DFT results

At the r2SCAN+rVV10 level, Ca2NdRuO6 (#7) shows an energy of formation of -2.8 eV per atom.

According to r2SCAN, BaPt2Si2 (#70) has an energy of formation of -1.0 eV per atom.

According to r2SCAN, HgCr2Se3S (#44) has an energy of formation of -0.7 eV per atom.

At the r2SCAN level, perovskite Sc3AlN shows an energy of formation of -1.2 eV per atom.

At the r2SCANh level, Sr4Sn3O10 (Cmce) shows an energy of formation of -2.4 eV per atom.

According to r2SCAN, AgZn2AlTe4 (#121) has an energy of formation of -0.5 eV per atom.

At the r2SCAN level, MnFeCo2 (#225) shows an energy of formation of -0.2 eV per atom.

At the r2SCAN level, Fe2Pt (#139) shows an energy of formation of -0.2 eV per atom.

According to r2SCAN+U+rVV10, Ti2SnO6 (#162) has an energy of formation of -2.8 eV per atom.

At the r2SCAN level, Sr4NdMn5O15 (#12) shows an energy of formation of -2.7 eV per atom.

At the r2SCAN level, Nb5As4 (#87) shows an energy of formation of -0.7 eV per atom.

According to r2SCAN, ErPSe4 (I41/acd) has an energy of formation of -1.0 eV per atom.

According to r2SCAN, Ta4BeB3 (Pmm2) has an energy of formation of -0.8 eV per atom.

According to r2SCAN, LiCaNi2As2 (#164) has an energy of formation of -0.8 eV per atom.

At the r2SCAN level, ZrTi2C2 (#166) shows an energy of formation of -0.8 eV per atom.

At the r2SCAN level, MnNi6Al (#225) shows an energy of formation of -0.3 eV per atom.

According to r2SCAN, MgNi3Ge2 (P63/mmc) has an energy of formation of -0.3 eV per atom.

According to r2SCAN, LiIr3 (#194) has an energy of formation of 0.0 eV per atom.

According to r2SCAN, stannite copper zinc silicon sulfide has an energy of formation of -0.7 eV per atom.

According to r2SCAN, KC3O5N4H (P-1) has an energy of formation of -0.3 eV per atom.

According to r2SCAN+rVV10, CaPo (Fm-3m) has an energy of formation of -1.6 eV per atom.

According to r2SCAN, GaTi4N3 (#194) has an energy of formation of -1.7 eV per atom.

According to r2SCAN, LiMgAs (#216) has an energy of formation of -0.9 eV per atom.

At the r2SCAN level, NbNi2Se3 (#11) shows an energy of formation of -0.6 eV per atom.